Simulation summary

With r²SCAN, we obtain for Hf<sub>2</sub>CSi (11-20) (space group P6<sub>3</sub>/mmc) (8.1 Å film) a surface energy of 2.27 J/m2.
Calculations on Ba2Sr2Se3Te (space group Pmmm) with r²SCAN yield a transverse speed of sound in a polycrystal of 2.247 km/s and an elastic Debye temperature of 225.0 K.
Calculations on Pd<sub>3</sub>AuSn (001) (space group C2/c) (9.2 Å film) with OFR2 yield a work function of 4.86 eV.
With r²SCAN, we obtain for the (11-20) surface of WMoCr (space group P3m1) (8.6 Å film) a density of states within about 0.2 eV of the Fermi level of 0.894 states/eV per atom.
Calculations on Ta<sub>5</sub>Nb<sub>5</sub>W<sub>2</sub> (space group C2/m) with HSE06 yield a density of states within about 0.4 eV of the Fermi level of 0.941 states/eV per atom.
Calculations on Ir<sub>2</sub>Ni<sub>8</sub>Zn (space group C2/m) with GGA-PBEsol yield a density of states within about 0.4 eV of the Fermi level of 1.518 states/eV per atom, a shear modulus (Hill average) of 105.4 GPa, a Young's modulus (Hill average) of 276.5 GPa, a Poisson's ratio (Hill average) of 0.312, a longitudinal speed of sound in a polycrystal of 5.592 km/s and a transverse speed of sound in a polycrystal of 2.925 km/s.
Calculations on a Cd atom occupying a Cr lattice site in C15 TaCr<sub>2</sub> (1 in 16) with LAK yield a density of states within about 0.4 eV of the Fermi level of 0.733 states/eV per atom.
Calculations on Ti<sub>3</sub>In (110) (space group Fm-3m) (4.6 Å film) with r²SCAN yield a calculated band gap of 0.00 eV.